DFT results

(110) MgRh2W surface (space group P4/mmm), slab thickness = 6.1 Å
functional: DFT (r2SCAN)
calculated band gap Eg: 0.00 eV

(101) Bi2NiZr4 surface (space group I4/mcm), slab thickness = 11.5 Å
functional: DFT (LDA)
work function: 3.81 eV

CoGa5Rh4 (space group P4/mmm)
functional: DFT-PBEsol
a-axis length: 2.974 Å
unit cell dimension c: 14.74 Å
mass density: 10.43 g cm⁻³
average nearest-neighbor distance ⟨dNN⟩: 2.554 Å
shortest interatomic distance d_min: 2.492 Å

MgLaNO (space group Pca21), Ga substituting for Mg, 1 in 8
functional: DFT (r2SCAN)
a-axis length: 5.663 Å
lattice parameter b: 8.169 Å
unit cell dimension c: 5.377 Å
average nearest-neighbor distance at the 4-coordinate dopant site: 1.899 Å
change in cell volume per atom: -1.048 %